Simulation summary

We ran HSE06 with r2SCAN's spin-orbit shift on a BiTeCl/WSTe van der Waals heterostructure (remark: unreliable, as it has next to no gap) and found that its computed bandgap of WSTe is 1.65 eV and its computed bandgap of BiTeCl is 1.54 eV.

We ran r2SCAN+rVV10 with HSE06 band edges on the single-layer α-In₂Se₃ (octahedral In down)/Pt (100) interface (remark: the sheet didn't stay whole; this method failed a lab check: a barrier's change between two contacts, against spectra) and found that its n-type SBH is 0.239 eV and its p-type SBH is 1.30 eV.

When F-43m AlAs(110) on Fm-3m Cs2PtCl6(110) is calculated with r2SCAN+rVV10 with HSE06 band edges, the valence-band offset (AlAs minus Cs₂PtCl₆) is 1.21 eV and the conduction-band offset (AlAs minus Cs₂PtCl₆) is 0.0390 eV.

When the cubic Nb₃Te (111)/orthorhombic Cu₂CdSiS₄ (010) interface is calculated with r2SCAN+rVV10, the d_min (film–substrate) is 2.38 Å and the interface dipole is -1.08 eV.

When Ba2CuO3 (Immm) is calculated with r²SCAN, the E_form is -2.2 eV atom⁻¹.

When Pm-3m TbHg(110) on Cc Cu2GeS3(010) is calculated with r2SCAN+rVV10 with HSE06 band edges (remark: this method failed a lab check: a barrier's change between two metals on one substrate; 4f levels left out), the n-type SBH is 0.250 eV and the p-type SBH is 0.980 eV.

When hexagonal ZnS (0001)B [4H polytype]/cubic AlP (111)A is calculated with r2SCAN+rVV10 with HSE06 band edges, the valence-band offset (ZnS minus AlP) is -0.237 eV and the conduction-band offset (ZnS minus AlP) is 0.940 eV.

When a GaS/GeSe van der Waals heterostructure is calculated with r2SCAN+rVV10 with HSE06 band edges (remark: this method failed a lab check: barrier for holes), the valence-band offset (GeSe minus GaS) is 1.82 eV.

We ran r2SCAN+rVV10 on the hexagonal SrAg₅ (0001)/trigonal AlAsO₄ (0001) interface and found that its d_min (film–substrate) is 2.33 Å and its interface dipole is -0.626 eV.

We ran r2SCAN+rVV10 with HSE06 band edges on cubic ZnGa₂O₄ (110)/orthorhombic SrN₆ (011) and found that its valence-band offset (ZnGa₂O₄ minus SrN₆) is -0.458 eV and its conduction-band offset (ZnGa₂O₄ minus SrN₆) is -0.953 eV.

When Fm-3m Cu(111) on Cccm SrGa2Te4(010) is calculated with r2SCAN+rVV10, the d_min (film–substrate) is 2.62 Å and the interface dipole is 1.62 eV.

When monoclinic In₂Ge₂O₇ (110)/monoclinic Y₂Si₂O₇ (110) is calculated with r2SCAN+rVV10 with HSE06 band edges, the valence-band offset (In₂Ge₂O₇ minus Y₂Si₂O₇) is 0.371 eV and the conduction-band offset (In₂Ge₂O₇ minus Y₂Si₂O₇) is -2.37 eV.

When Ge/ZnSe on Ge(110) is calculated with HSE06 + SOC, the valence-band offset (Ge minus ZnSe) is 1.55 eV, the computed bandgap of Ge is 0.716 eV and the computed bandgap of ZnSe is 2.32 eV. In the lab, the interface of Ge with ZnSe shows a valence band offset of 1.4 eV (in size, average value, amorphous and crystalline Ge, photoemission).

We ran r2SCAN+rVV10 on I4/mcm TiSb2(101) on Fm-3m Cu(111) and found that its work of interfacial separation is 2.13 J/m², its d_min (film–substrate) is 2.45 Å and its contact potential difference V_CPD is -0.598 eV.

We ran r2SCAN+rVV10 on I4/m Ga2Te5(100) on Fd-3m Ge(111) and found that its work of interfacial separation is 1.10 J/m², its d_min (film–substrate) is 2.64 Å and its interface dipole is 0.195 eV.

When tetragonal ZrO₂ (100)/cubic Li₃Sb (110) is calculated with r2SCAN+rVV10 with HSE06 band edges, the valence-band offset (ZrO₂ minus Li₃Sb) is -4.42 eV and the conduction-band offset (ZrO₂ minus Li₃Sb) is 0.243 eV.

We ran r2SCAN+rVV10 on V₂C (110) (ζ-Fe2N structure) with an Ag (001) overlayer and found that its work of separation (WoS) is 2.60 J/m², its W_ad (capped at 2γ_metal) is 2.59 J/m², its contact angle is 0 degrees and its interfacial distance is 1.80 Å.

When the cubic ZnTe (110)/cubic La₂Zr₂O₇ (110) interface is calculated with r2SCAN+rVV10, the work of interfacial separation is 0.475 J/m², the d_min (film–substrate) is 1.92 Å and the interface dipole is 1.32 eV.

We ran r²SCAN on Mn₄FeGa₃ (P-31m, trigonal) and found that its elastic shear modulus is 62 GPa and its Young's modulus E is 155 GPa.

We ran r2SCAN with hybrid band edges on GaN covered by a-Nd₀.₆Al₀.₄O₁.₅ (remark: a learned potential made the glass; this method failed a lab check: barrier for electrons; 4f levels left out) and found that its conduction-band offset (Nd₀.₆Al₀.₄O₁.₅ minus GaN) is 1.80 eV.

We ran r2SCAN+rVV10 with HSE06 band edges on Fm-3m CoSi2(111) on R-3c NaNO3(0001) (remark: this method failed a lab check: a barrier's change between two metals on one substrate) and found that its n-type SBH is 1.55 eV and its p-type SBH is 3.58 eV.

When I4/mmm ZrAl3(101) on P63/m AcBr3(10-11) is calculated with r2SCAN+rVV10 (remark: this method failed a lab check: work of separation), the work of interfacial separation is 0.445 J/m².

We ran r2SCAN+rVV10 on the hexagonal TaSi₂ (10-11)/tetragonal Y₂BiO₂ (101) interface and found that its work of interfacial separation is 1.33 J/m², its d_min (film–substrate) is 1.69 Å and its contact potential difference V_CPD is 2.60 eV.

When cubic SrN₂O₆ (100)/orthorhombic ZrO₂ (110) is calculated with r2SCAN+rVV10 with HSE06 band edges, the valence-band offset (SrN₂O₆ minus ZrO₂) is -2.24 eV and the conduction-band offset (SrN₂O₆ minus ZrO₂) is -1.96 eV.

When the cubic Cu (100)/orthorhombic Y₃TaO₇ (010) interface is calculated with r2SCAN+rVV10, the d_min (film–substrate) is 1.93 Å and the interface dipole is 0.511 eV.

We ran dielectric-dependent PBE0 on amorphous Ti0.9Al0.1O1.95 on GaN (remark: a learned potential made the glass) and found that its computed band-gap energy of the gate insulator is 4.75 eV.

We ran r2SCAN+rVV10 with HSE06 band edges on cubic SrSe (100)/tetragonal Ba₂SnO₄ (001) and found that its valence-band offset (SrSe minus Ba₂SnO₄) is 1.00 eV and its conduction-band offset (SrSe minus Ba₂SnO₄) is -0.478 eV.

We ran r²SCAN on a (100)-oriented surface of Fe₁₀AlB₃ (Fm-3m, cubic) and found that its E_vac − E_F is 4.4 eV.

When tetragonal Mn₃Ga (001) on cubic ZnS (100) is calculated with r2SCAN+rVV10 with HSE06 band edges (remark: this method failed a lab check: a barrier's change between two metals on one substrate), the n-type SBH is 1.73 eV and the p-type SBH is 1.68 eV.

When Sc₆SeO₁₂ (R-3, rhombohedral) is calculated with G0W0 from r2SCAN, the bandgap calculated with G0W0 is 5.05 eV.

We ran r2SCAN+rVV10 on the hexagonal TaGe₂ (10-10)/hexagonal NbGe₂ (10-10) interface, lattice match 2 and found that its work of interfacial separation is 3.94 J/m², its d_min (film–substrate) is 2.66 Å and its contact potential difference V_CPD is -0.578 eV.

We ran r2SCAN+rVV10 on P63/mmc V2AlC(0001) on R3c BiAlO3(11-20) and found that its d_min (film–substrate) is 1.96 Å and its interface dipole is 1.19 eV.